crystal	case	theory	remark	removal energy (at the easiest site found, with any ligands taken from the surface) [eV]
O/H:Ge(100)-(2×1) (one H on every dimer atom, 1.6 O nm⁻²)	removal of one surface atom as GeO(g), 1.28 nm² slab cell	HSE06//r2SCAN+rVV10	not checked against measurements; a rebuilt layer, which a real surface needn't reach; an upper bound	3.73